the reaction CH2CHCH* + O* → CH2CHC* + OH* on Rh(111) | rev-vdW-DF2 | dTS(C-H), breaking bond: 1.42 Å | dTS(H-O), forming bond: 1.28 Å | imaginary frequency of the transition state (magnitude, rigid slab): 1700 1/cm | transition-state net Bader charge of the adsorbate: -0.91 e | zero-point energy correction to the forward activation energy: -0.17 eV
the reaction CH3NCH2* → CH3NCH* + H* on Mo(321) | rev-vdW-DF2 | dTS(C-H), breaking bond: 1.51 Å | imaginary frequency of the transition state (magnitude, rigid slab): 985 1/cm | transition-state net Bader charge of the adsorbate: -0.90 e | zero-point energy correction to the forward activation energy: -0.12 eV
the reaction Ru(chd)(CO)3* → Ru(cyclo[CH2CHCHCHCHCH])(CO)3* + H* on Al-terminated RuAl(100), chd: 1,3-cyclohexadiene | rev-vdW-DF2 (remark: the barrier may be too low, as DFT didn't follow the whole path) | dTS(C-H), breaking bond: 1.65 Å | imaginary frequency of the transition state (magnitude, rigid slab): 836 1/cm | transition-state net Bader charge of the adsorbate: -1.74 e | zero-point energy correction to the forward activation energy: -0.19 eV
the reaction cyclo[C(CH2CH3)CH2CH2CHCH]* → EtCpH* + H* on Ru(10-11), EtCpH: 1-ethylcyclopentadiene | rev-vdW-DF2 | dTS(C-H), breaking bond: 1.52 Å | imaginary frequency of the transition state (magnitude, rigid slab): 862 1/cm | transition-state net Bader charge of the adsorbate: -0.42 e | zero-point energy correction to the forward activation energy: -0.10 eV